Formula & Functional & Remark & Periphery-diffusion hopping rate per path along the foot of the step at 25 °C [s⁻¹] & Periphery-diffusion hopping rate per path along the foot of the step at 100 °C [s⁻¹] & Periphery-diffusion hopping rate per path along the foot of the step at 250 °C [s⁻¹] & Periphery-diffusion hopping rate per path along the foot of the step at 400 °C [s⁻¹] \\
\hline
a single In adatom at an A step (with a square microfacet) of Re(0001) & transition-state theory on r²SCAN+rVV10 & this method missed its lab check on barriers & 5.2e+06 & 7.2e+07 & 1.4e+09 & 7.5e+09 \\
one adsorbed cobalt atom at a step with a triangular microfacet (B type) on the (0001) surface of osmium & transition-state theory on r²SCAN+rVV10 & this method missed its lab check on barriers & 1200 & 88000 & 1.2e+07 & 1.8e+08 \\
single Nb adatom at a close-packed step on the Ag(100) surface & transition-state theory on r²SCAN+rVV10 & this method missed its lab check on barriers; the adatom is metastable, as it's lower once it enters or rearranges the surface & 4.5e+06 & 6.4e+07 & 1.3e+09 & 7.2e+09 \\
isolated Zr adatom at the A-type step (square microfacet) of Pd(111) & transition-state theory on PBEsol & the same calculation in r2SCAN+rVV10 missed its lab check on barriers; the adatom is metastable, as it's lower once it enters or rearranges the surface & 570 & 53000 & 9.3e+06 & 1.6e+08 \\
single Mg adatom at a close-packed step on the Al(100) surface & transition-state theory on r²SCAN+rVV10 & this method missed its lab check on barriers & 8.8e+08 & 4.9e+09 & 3.5e+10 & 1e+11 \\
one adsorbed aluminum atom at a step with a triangular microfacet (B type) on the (111) surface of platinum & transition-state theory on RPBE with PBEsol's prefactor & the same calculation in r2SCAN+rVV10 missed its lab check on barriers & 8.5e+08 & 4.4e+09 & 2.9e+10 & 8.2e+10 \\